Simulation summary

r2SCAN predicts that Re at the Σ7 [-111] symmetric tilt boundary with a (321) boundary plane in bcc Mo (one solute per 0.93 nm² of boundary area) (remark: only its sign was checked against measurements) has a Rice-Wang change in work of separation per solute atom, solute at its most stable site on either fracture surface (negative if embrittling) of 0.25 eV and a segregation-induced change in ideal work of fracture per unit area, solute at its most stable site on either fracture surface of 0.04 J/m^2. RPBE gives Mn at the Σ19 (331)[1-10] symmetric tilt grain boundary in fcc Cu (one solute atom per 1.11 nm²) (remark: only its sign in r2SCAN was checked against measurements) a Rice-Wang change in work of separation per solute atom, solute at its most stable site on either fracture surface (negative if embrittling) of 0.19 eV. PBEsol predicts that S-for-Sc substitution at the CSL interface of Al$_3$Sc(111) and N-terminated TiN(111) (areal solute density 1/0.87 nm⁻², commensurate 1:4 surface cells, θ = 0°, ε(TiN) = -3.4%, -3.4%) (remark: the same calculation in r2SCAN missed its lab check; an idealized interface, with no sites tried inside the TiN; the conductor would break within itself first) has a solute-induced change in the work of separation per solute atom in the Rice-Wang model, solute on the Al$_3$Sc side after fracture (negative = embrittling) of -0.79 eV. r2SCAN gives the NiAl(110)/Ru(0001) coincidence interface containing interstitial fluorine (0.93 nm² of interface per solute atom, supercell with 8:15 surface cells, rotation angle 30°, in-plane strains in Ru of -0.2% and -2.2%) (remark: this method missed its lab check; an idealized interface, with no sites tried inside the Ru; the conductor would break within itself first) a solute-induced change in the work of separation per solute atom in the Rice-Wang model, solute on the NiAl side after fracture (negative = embrittling) of -2.98 eV and a segregation-induced change in W$_{sep}$ per unit area (solute staying on the NiAl fracture surface) of -0.51 J/m^2. PBEsol gives F segregated at the Σ3 (111)[1-10] symmetric tilt grain boundary in fcc Rh (one solute per 0.75 nm² of boundary area) (remark: only its sign in r2SCAN was checked against measurements) a Rice-Wang change in work of separation per solute atom, solute at its most stable site on either fracture surface (negative if embrittling) of -3.77 eV. RPBE predicts that B-for-Si substitution at the (114)[1-10] symmetric tilt grain boundary in WSi$_2$ with the C11b structure (one solute per 0.82 nm² of boundary area) (remark: not checked against measurements) has an effect of solute on work of separation, per solute atom, Rice-Wang (positive = cohesion-enhancing, negative = embrittling), without solute rearrangement to other surface sites of 0.47 eV. PBEsol gives Si-site Sn at the (110) twin boundary in NiSi (MnP structure type) (one solute per 0.68 nm² of boundary area) (remark: not checked against measurements; the fracture surfaces are metastable) a Rice-Wang change in work of separation per solute atom, solute at its most stable site on either fracture surface (negative if embrittling) of -1.59 eV. PBEsol gives As substituting for Si at the coincidence interface of tetragonal MoSi2(110) with Ti-terminated TiN(111) (one solute atom per 0.71 nm², matched at 4:9 surface cells, rotated by 0.1°, TiN strained by 0.9% and 0.6%) (remark: the same calculation in r2SCAN missed its lab check; an idealized interface, with no sites tried inside the TiN; the conductor would break within itself first) a solute-induced change in the work of separation per solute atom in the Rice-Wang model, solute on the MoSi$_2$ side after fracture (negative = embrittling) of -0.39 eV.